Computed values

* MgHf2Pt4Zn in R-3m: DFT-HSE06 calculated band-gap energy 0.0 eV
* hafnium(IV) sulfide in R-3m, sheet, 1 monolayer: MACE-MPA-0+D3(BJ) (machine-learned potential) cleavage energy E_cl 0.4 J/m^2
* BaHfAsPO8 in Cm: MACE-MPA-0 (machine-learned potential) ω_max(Γ) of the simulation cell 1084 cm^-1, mixing enthalpy with respect to C2/m BaHfP2O8 and C2/m BaHfAs2O8 3.498 meV per atom
* VHfBr6 in P-31m, neutral lithium interstitial defect, relative to the pure elements, supercell of 24 atoms: rev-vdW-DF2 E_form -1.5 eV